Calculated properties

The recoil ejection of Mg from the surface of initially bare MgO(100), with O replaced by 2 Cl at 2.8 per nm² (Mg given momentum along the outward surface normal, 1 Mg-O and 3 Mg-Cl bonds to the rest of the surface, Δz = 0.40 Å below the highest atom, 1.41 nm² cell, 0 K) was studied in RPBE on r2SCAN geometries (remark: not checked against measurements), where its rigid dissociation energy for loss of neutral Mg (no atoms relaxed) equals 8.42 eV.